Calculated properties

When vacancy-mediated migration of Pt in tantalum aluminum carbide (Ta2AlC) [P63/mmc, #194] (on Al's site, paired with a vacancy of Al) is calculated with r²SCAN, the magnetic moment of Pt (in the lowest state) is 0 μB, the relaxation volume (in the lowest state) is 1.6 Å³, the shortest Pt-Ta distance (in the lowest state) is 2.85 Å and the shortest Pt-Al distance (in the lowest state) is 2.88 Å.